Computed values

r2SCAN meta-GGA gives neutral B at an interstitial site in MoCrPt₁₄ (#123) (32-atom host supercell, chemical potentials taken from the elemental phases) a formation energy E_f of 0.2 eV.
DFT (PBEsol) predicts that a neutral Al vacancy (site 1 of 2) in ordered Sc₀.₂₅Al₀.₇₅N (#38) (64-atom host supercell, chemical potentials taken from the elemental phases) has a formation energy E_f of 9.2 eV.
PET-OMAD-S (machine-learned potential) gives a neutral Ag vacancy (site 2 of 4) in Ca₃Ag₈Ga (#8) (36-atom host supercell, chemical potentials taken from the elemental phases) a formation energy E_f of 1.1 eV.
HSE06 hybrid DFT predicts that a neutral In interstitial in PdIn₆ (#123) (supercell of 28 atoms, under palladium-rich conditions) (remark: doubtful: it includes the strain energy of another functional's geometry) has a formation energy E_f of 0.9 eV.